Calculated properties

## rutile titanium dioxide, Ir atom occupying a Ti lattice site (Ir_{Ti}), charge +3, spin 1, about D2h symmetry, nucleus: Ti with 6 O at 1.91 to 2.09 Å, 3.65 Å from the atom with the most spin, mean of 4 alike
DD-PBE0 on HSE06 geometries results
remark: hardly checked against measurements for such a metal; the ground state is unsure
isotropic ⁴⁷Ti hyperfine coupling a: -0.89 MHz
axial ⁴⁷Ti hyperfine coupling b (A∥ = a + 2b): -0.18 MHz